DFT results

Task: estimate the r²SCAN+rVV10 result for perovskite BaTiO3 with 4 Hf for Ti in 8 formula units (one quasi-random cell, stress-free, space group Cc, pseudocubic axes a ≤ b ≤ c) (remark: not checked against measurements; the cell is polar, so this may be a frozen ferroelectric's response; includes local shifts around the defects).
Answer: ionic polarization P_ion (nominal charges) 10.4 μC/cm²

Q: What does PBEsol give for anatase TiO2 with 1 Er for Ti and 1 interstitial H in 8 formula units (lowest arrangement found, stress-free, space group P1, the ideal anatase cell's axes a ≤ b) (remark: not checked against measurements; functionals disagree on whether it's polar; the cell is polar, so this may be a frozen ferroelectric's response; includes local shifts around the defects)?
A: The ionic polarization P_ion (nominal charges) is 5.5 μC/cm².